Calculated properties

(101) face of alpha-cristobalite SiO2 carrying 4.9 hydroxyls per square nanometre as single silanols, C atom (bonded to H, O and 2 C) of intact adsorbed AlMe2(OiPr), surface coverage 0.61 nm⁻² by PBEsol ΔSCF on r2SCAN+rVV10 geometries (remark: its lab check passed, but had no case like this) => C 1s core-electron binding energy (CEBE) from the adsorbate-free substrate's vacuum level on a scale anchored to one measured line 291.81 eV